DFT results

According to r2SCAN meta-GGA, ordered ScGa0.5Al0.5 (P4/mmm, tetragonal) has an electrons per atom (filled shells, Sc 3d) of 2.0, a band centre from the Fermi level (filled shells, Sc 3d) of -1.95 eV, an electrons per atom (filled shells, Ga 4s) of 1.2, a band centre from the Fermi level (filled shells, Ga 4s) of -6.86 eV, an electrons per atom (filled shells, Ga 4p) of 2.4 and a band centre from the Fermi level (filled shells, Ga 4p) of -2.77 eV.
At the r2SCAN+rVV10 level, Cs2PtSe2 (Immm, orthorhombic) shows an energy above hull of 0.0 meV/atom, a cohesive energy of 3.70 eV/atom, a density of 6.52 g/cm³ and a formation energy with spin-orbit coupling of -1.073 eV/atom.